Computed values

RuO$_{4}$ on an unpassivated rutile SnO$_{2}$(110) surface, associative (non-dissociative) adsorption at 0.78 nm⁻² by r²SCAN+rVV10 → surface distortion energy 0.17 eV, molecular deformation energy on adsorption 0.10 eV, interaction energy of the deformed adsorbate and surface -1.66 eV, nonlocal correlation contribution to the adsorption energy (dispersion) -0.41 eV, ΔZPVE upon adsorption 0.02 eV, highest harmonic wavenumber of the adsorbate 995 cm^-1
pseudomorphic Ti on Al(100) by RPBE (remark: the same calculation in r2SCAN+rVV10 missed its lab check on wetting) → differential formation energy per atom of monolayer 1, unstrained bulk metal reference (wetting if negative) 0.16 eV, differential formation energy per atom of monolayer 2 (reference: unstrained bulk metal) -0.18 eV, differential formation energy per atom of monolayer 3 (reference: unstrained bulk metal) 0.04 eV, difference in surface energy between the 1 ML-covered and clean substrate, film atoms referenced to the bulk metal 0.30 J/m², E$_{b}$ per atom at 1 ML vs. free atoms (positive = bound) 4.66 eV, energy per film atom to move the first monolayer from on top of the substrate to just below its top layer -0.81 eV
reaction TaI$_{5}$(g) + 13/2 SiH$_{3}$Cl(g) → TaSi$_{2}$(s) + 5/4 SiI$_{4}$(g) + 13/4 SiH$_{2}$Cl$_{2}$(g) + 13/2 H$_{2}$(g), per TaI$_{5}$ consumed by CCSD(T) with measured sublimation enthalpies and rev-vdW-DF2's formation energy of the solid → enthalpy of reaction at 298 K -2.39 eV
wurtzite AlN with In on 16.7% of the cation sites, (0001) film at 0% biaxial strain, one quasi-random Al40In8N48 cell by LDA (remark: the same calculation in r2SCAN+rVV10 missed its lab check) → electronic dielectric constant in the basal plane 4.87, high-frequency relative permittivity ε$_{∞}$ along c 5.10
amorphous In-Ga-Zn oxide (In:Ga:Zn = 4:2:3), O atom (bonded to 1 In, 2 Ga and 1 Zn; 3.48 Å from the defect) at an O vacancy (charge 0; the missing O was bonded to 3 In; nearest metals In at 1.6 Å, In at 2.0 Å, In at 2.2 Å, Ga at 3.0 Å and Zn at 3.2 Å) by r²SCAN (remark: not checked against measurements; a learned potential made the glass; with the core hole its sign may differ) → ΔE$_{B}$(O 1s, initial state) with respect to the pristine-film O average 0.75 eV, O 1s BE shift (initial state only, same atom, defective minus pristine) 0.05 eV
α-alumina in R$\bar{3}$c, Ca substituting for Al (CaAl), minimum-energy configuration at every charge state by HSE (remark: not checked against measurements) → charge-state transition level (+/0) referenced to the VBM 0.64 eV, rate of change with pressure of E$_{T}$ − E$_{V}$ for the (+1/0) level -5 meV/GPa, pressure coefficient of the depth of the (+1/0) charge transition level below the conduction band edge 56 meV/GPa
clean TiN(100), reaction MoO2Br2 → MoO2Br* + Br* at a full inhibitor layer of acetylacetone (enol) (bound by Hacac → C5H7O2* + ½ H2; 3.4 per nm²), less one molecule per cell,, 1.78 nm² periodic slab model by r²SCAN+rVV10 (remark: not checked against measurements) → reaction energy with the products still adsorbed, referenced to the separated reactants -4.69 eV
a-InGaZnO (In:Ga:Zn = 2:3:1), Zn atom (bonded to 4 O; 3.27 Å from the defect) at an O vacancy holding one H (charge +1; as H on metal; the missing O was bonded to 1 In and 2 Ga; nearest metals Ga at 2.0 Å, In at 2.0 Å, Ga at 2.4 Å, Ga at 3.5 Å and Zn at 3.5 Å) by LAK on r²SCAN geometries (remark: such values missed their lab check; a learned potential made the glass) → ⁶⁷Zn quadrupole coupling C_Q (eQV_zz/h) 15.7 MHz